Compound  Space group  System  Method  Remark  Result  expt.
CB4Cl6O  R3m  -  r2SCAN+rVV10  -  formation energy -0.83 eV per atom  -
PbCoRh2  I4/mmm  -  DFT-PBEsol  -  longitudinal wave velocity of the polycrystalline aggregate 4.559 km/s; shear sound speed (polycrystalline) 2.134 km/s; Debye temperature from elastic wave velocities 290.6 K  -
NiCaF6  R-3  -  PBEsol+U  -  calculated direct band gap 2.098 eV  -
SnGa3Zn4Sr2  P-4m2  -2.4% biaxial strain in the (110) plane  DFT (r2SCAN)  -  lattice strain perpendicular to the (110) planes 2.141 %  -
bcc rhodium  -  -  TPSS  -  ⟨v_F⟩ 3.861 10⁵ m/s; degree of spin polarisation around E_F -38.18 %  -
hcp argon  -  -  r2SCAN+D3(BJ)  -  effective mass of electrons 0.57 m0  Ar (solid, Fm-3m): electron mass = 0.45 m_e (from Wannier series of methyl iodide impurity, impurity absorption spectra)
GaNi5Se2  I4/mmm  -2% biaxial strain in the (001) plane  r2SCAN+rVV10  -  density of states N(E) averaged over approximately E_F ± 0.2 eV 0.464 states/eV per atom; strain energy 7.500 meV/atom; average in-plane normal stress (+ tensile, − compressive) -4.423 GPa  -
La2C2N4ClF  Pm  -  N12  -  calculated direct band gap 2.768 eV  -
Nb2FeSr3O9  P-3m1  -  hybrid DFT (HSE06)  -  net spin moment 0.27 μB/atom  -
AuPbAs  P213  -  DFT-PBEsol  -  isotropic Poisson ratio (VRH) 0.417; longitudinal wave velocity of the polycrystalline aggregate 2.889 km/s; shear sound speed (polycrystalline) 1.092 km/s; Debye temperature from elastic wave velocities 129.3 K  -
C8H4Cl2O2  C2/c  -  DFT (LDA)  -  formation energy -0.20 eV per atom  -
orthorhombic dinickel silicide  -  -1.5% biaxial strain in the (100) plane  DFT-PBEsol  doubtful  strain energy 4.777 meV/atom  -
Pt8Nb3Zr  Immm  -  SevenNet-l3i5 (machine-learned potential)  -  volume per atom 16.9 Å³/atom  -
Zr6C  P-31m  -  DFT (LDA)  -  formation energy -0.22 eV per atom  -
CoCr2B2  Immm  -  PET-OMat-S (machine-learned potential)  -  Voigt–Reuss–Hill shear modulus 182.4 GPa; VRH Young's modulus 449.2 GPa; isotropic Poisson ratio (VRH) 0.231; longitudinal wave velocity of the polycrystalline aggregate 8.636 km/s; shear sound speed (polycrystalline) 5.107 km/s; Debye temperature from elastic wave velocities 817.0 K  -
AlCuTi2  P2_1/m  -  PET-MAD-S 1.6 (machine-learned potential)  -  formation energy -0.20 eV per atom  -